Cu₉Mg₂Y (space group P6₃/mmc), isolated Se solute atom | r2SCAN (remark: it replaces Cu) | solution enthalpy at the solid solubility limit 2.00 eV | ΔV 6.4 Å³ per solute atom
CaIn₂Pd (space group Cmcm), isolated Al solute atom | r2SCAN (remark: it replaces In) | solution enthalpy at the solid solubility limit 0.34 eV | ΔV -5.5 Å³ per solute atom